DFT results

Calculations on ScGaIn2S6 in Pm, #6 with DFT (r2SCAN) yield an electron effective mass of 0.43 m_e.
With hybrid DFT (HSE06), we obtain for TiWPt6 in P-6m2 (remark: without LO-TO splitting) a highest optical phonon frequency at Γ of 205 cm⁻¹.
With DFT (r2SCAN), we obtain for LaPtAl4Ge2 in R-3m an electronic DOS in a window of about ±0.2 eV centered on the Fermi energy of 0.197 states/eV per atom.
With r2SCAN+rVV10, we obtain for Ta2Nb2S7Se in P3m1, #156 a calculated VBM–CBM gap of 0.0 eV.
Calculations on Zn3CdBi2P2N8 in P1, #1 with hybrid DFT (HSE06) yield a theoretical density of 7.306 g cm⁻³, an avg. NN distance rNN of 1.832 Å, an a of 5.164 Å, a lattice parameter b of 5.433 Å, a lattice constant c of 7.295 Å and a Bi-site bond length averaged over the 4 nearest neighbours of 2.346 Å.
Calculations on HgP2 in Pna2_1, #33 (uniaxially strained by -0.75% along [001]) with DFT (r2SCAN) yield a volume per atom of 23 A^3/atom.
With DFT (r2SCAN), we obtain for TiAl7 in P2/m, #10 an a of 4.914 Å, a lattice parameter b of 2.868 Å, a lattice constant c of 9.200 Å, a theoretical density of 3.069 g cm⁻³, an avg. NN distance rNN of 2.768 Å and a ∠(a, c) of the conventional cell of 98.93 °.
Calculations on Ir2Rh in Immm, #71 with HISS+SOC yield an electronic DOS in a window of about ±0.2 eV centered on the Fermi energy of 0.635 states/eV per atom and an avg. Fermi velocity vF of 6.323 10⁵ m/s.